We ran HSE06 on r²SCAN geometries on an O atom (bonded to 1 In and 3 Zn; 2.59 Å from the defect) at interstitial H (charge -1; as H on metal; nearest metals Zn at 1.7 Å, In at 1.9 Å, In at 2.8 Å, Zn at 2.8 Å and Zn at 2.9 Å) in amorphous In-Zn oxide (In:Zn = 1:5) (remark: such values missed their lab check; a learned potential made the glass; usually not the lowest form at this charge; the sign means little, as η is near 1) and found that its quadrupole coupling C_Q of ¹⁷O is -3.24 MHz.